We ran PBEsol on S on the Si sublattice at the Σ5 (310)[001] symmetric tilt GB of NiSi2 with the fluorite structure (Γ = 1/0.92 atoms/nm²) (remark: not checked against measurements) and found that its segregation energy at the most stable site, relative to a substitutional site in bulk NiSi2 (negative = favorable segregation) is -0.87 eV. When Ni substituting for Si at the coincidence interface of Si-terminated NiSi2(111) with Ti-terminated TiN(111) (antisite coverage of 1 per 0.88 nm², lattice matching 7:12 (surface cells), θ = 10.9°, ε(TiN) = -2.8%, -2.8%) is calculated with RPBE (remark: not checked against measurements; an idealized interface, with no sites tried inside the TiN), the segregation energy at the most stable site, relative to a substitutional site in bulk NiSi2 (negative = favorable segregation) is 0.12 eV.